DFT results

Formula & Case & Theory & Remark & Result \\
\hline
H-covered W(110) at a coverage of 21.2 H atoms/nm², starting from the clean surface & removal of one surface atom as W(g), 0.85 nm² cell & rev-vdW-DF2//r2SCAN+rVV10 & not checked against measurements; an upper bound & ΔE$_{removal}$ at the most favorable site found, with any ligands drawn from the surface 9.32 eV \\
diamond cubic Si & interstitial N (N$_{i}$), charge 0, spin 1/2, about Cs symmetry, nucleus: Si with 1 N at 1.77 Å and 3 Si at 2.33 to 2.46 Å, 3.01 Å from the atom with the most spin & PBEsol on HSE06 geometries & the isotropic part lacks core polarization & ²⁹Si isotropic hf coupling (A$_{xx}$ + A$_{yy}$ + A$_{zz}$)/3 -58.8 MHz; axial component b of the ²⁹Si hyperfine tensor (A∥ = a + 2b) -1.22 MHz \\
H-passivated 4H-SiC(0001) surface with bilayer steps & reaction SiH2(g) + H* → SiH3* (insertion in a surface bond) at a surface C atom at a step's edge, 2.62 nm² cell & transition-state theory on RPBE//r2SCAN+rVV10 & not checked against measurements; a barrierless path may exist; a structure isn't fully relaxed & log10 of the number of barrier crossings per second per free site from the gas at 1 Torr, 1100 °C -0.9; log10 of the number of barrier crossings per second per free site from the gas at 1 Torr, 1350 °C -0.3; log10 of the number of barrier crossings per second per free site from the gas at 1 Torr, 1600 °C 0.2 \\
wz-CoO(0001) with 5.7 bridging OH nm⁻², as a model of the native oxide on cobalt & acetylacetone (enol) adsorbed, 1.40 nm² cell & rev-vdW-DF2//r2SCAN+rVV10 & not checked against measurements; this method nearly closes the oxide's gap & adsorption energy of the intact molecule, negative when bound -0.59 eV \\
gas-phase reaction SnH3(NMe2) → SnH4 + MeN=CH2 & - & PBE0-D3(BJ) & not checked against measurements & one-step enthalpy of the transition state relative to the reactants at 298 K 253.8 kJ/mol; ΔS‡ (298 K, 1 bar), one step -4 J/(mol K) \\
N_O in amorphous In-Ga-Zn-O (In:Ga:Zn = 5:1:3) & Fermi level at the conduction band minimum, against ½N2 and ½O2 & HISS & a learned potential made the glass; not checked against measurements, and a related check on crystals missed; a single hole may be bound too weakly & SD of E$_{form}$ over sites (charge state 0) 0.30 eV \\
Cl adsorbed on Si-terminated NiSi(001) (MnP structure, one adatom per cell) & cut with its top layer 0.59 Å above the next (Ni) layer, 103 Å² surface cell & r²SCAN & the bare face reconstructs in this cell & mean Si-Cl bond length between added atoms and substrate 2.08 Å \\
a-HfO$_2$ surface, F surface density 6.7 nm⁻² & reaction Hf* + 4 F* + 2 NH3(g) → Hf vacancy + HfF4(NH3)2(g) at a top Hf atom (originally bonded to 5 F and 1 O), 1.19 nm² cell & ωB97M-V//r2SCAN+rVV10 & not checked against measurements; one patch of a glass that a learned potential made; the surface is metastable, as it has a lower form & overall reaction energy per removed atom 2.46 eV \\